Simulation summary

Ti₄NbS₅Se₅ (space group P3m1)
functional: r2SCAN+rVV10
volume per atom: 20.7 Å³/atom

TaNiSi (space group P-62m), same cell size and shape as ZrNiSi
functional: HSE12s+SOC
near-Fermi-level density of states (DOS, window half-width ≈ 0.2 eV): 0.554 states/eV per atom

AgHgBi₂As₂ (space group Pm)
functional: hybrid DFT (HSE06)
enthalpy of formation: 0.12 eV atom⁻¹

LuAlTa₂O₈ (space group Cmmm)
functional: DFT (PBEsol)
static relative permittivity: 55.9

ordered In₀.₆Al₀.₄N (space group R3m)
functional: PET-OMat-S (machine-learned potential)
κ_l,avg (300 K): 42.77 W/mK
lattice thermal conductivity perpendicular to the c axis at 300 K: 53.08 W/mK
direction-averaged lattice contribution to the thermal conductivity at 300 K with every element isotopically pure: 43.05 W/mK

HfZr₃C (space group Pm-3m)
functional: DFT (PBEsol)
remark: without LO-TO splitting
highest phonon wavenumber at q = 0 (without LO–TO splitting): 516 1/cm

RhCu (space group P4mm)
functional: DFT (r2SCAN)
(ρλ)_c: 11.44 10⁻¹⁶ Ω m²

Cd₃Mg₃S₄Se₂ (space group P3m1)
functional: DFT (PBEsol)
θ_D from elastic constants: 235.5 K

Mg2Se3S (space group Pm)
functional: DFT (r2SCAN)
density: 3.702 g cm⁻³
average nearest-neighbor distance ⟨d_NN⟩: 2.419 Å
length of lattice vector a: 5.398 Å
lattice constant b: 4.121 Å
unit-cell parameter c: 6.784 Å
lattice parameter β (conventional cell): 109.3 degrees

SnTiO3 (space group P21/m), -2.4% biaxial strain in the (010) plane
functional: mBJ
theoretical min. direct gap: 2.299 eV

BaSr₂S₃ (space group Immm)
functional: DFT (r2SCAN)
theoretical band gap E_g: 2.10 eV

ordered Mg₀.₅Hg₀.₂₅Zn₀.₂₅Se (space group I-42m)
functional: mBEEF
volume per atom: 26.1 Å³/atom

NaAg₂BiBr₆ (space group R3)
functional: DFT (r2SCAN)
one-third of the trace of the high-frequency dielectric tensor: 4.334
polarization-averaged long-wavelength refractive index: 2.082
optical birefringence (extraordinary minus ordinary): -0.025

Mg2Pt3Zn3 (space group Amm2)
functional: DFT (PBEsol)
enthalpy of formation: -0.61 eV atom⁻¹

γ-TeO₂, -3.6% uniaxial deformation along [100], cell otherwise fixed
functional: revPBE0
theoretical band gap E_g: 4.98 eV
lab value: unstrained TeO2 (α, P41212): optical gap 3.75 eV

Rb2AuBr (space group R-3m)
functional: SevenNet-l3i5 (machine-learned potential)
stiffness matrix element C44: 6.08 GPa
Hill-averaged Poisson ratio: 0.368
isotropic aggregate V_P: 1.864 km/s
transverse elastic wave velocity in the polycrystal: 0.851 km/s
θ_D from elastic constants: 80.58 K

CsTlInNbTe₄ (space group I222)
functional: hybrid DFT (HSE06)
theoretical min. direct gap: 1.823 eV

InFeB2O6 (space group R-3), -1% uniaxial strain along [11-20]
functional: MACE-MPA-0 (machine-learned potential)
remark: not the ground state
lowest optical-branch frequency at the BZ center (negative for an imaginary mode): 165.7 1/cm

chalcopyrite CuInSe2 (space group I-42d), +0.8% uniaxial strain along [110]
functional: PET-MAD-S 1.6 (machine-learned potential)
strain energy per atom: 0.255 meV per atom
uniaxial stress σ (positive in tension): 0.431 GPa

AgSeF₆ (space group Fm-3m)
functional: DFT (LDA)
lowest optical-branch frequency at the BZ center (negative for an imaginary mode): -36.37 1/cm

Ge₂Te₃ (space group R-3m)
functional: rVV10
near-Fermi-level density of states (DOS, window half-width ≈ 0.2 eV): 0.695 states/eV per atom

SrV2O6 (space group C2/m)
functional: DFT (PBEsol)
static relative permittivity: 11.3

Mg₂Cd₃ZnSe₆ (space group C222)
functional: DFT (r2SCAN)
theoretical band gap E_g: 1.81 eV

LaRu2Al2 (space group I4/mmm), on the lattice of LaRu2Ga2
functional: r2SCAN+SOC
theoretical band gap E_g: 0.00 eV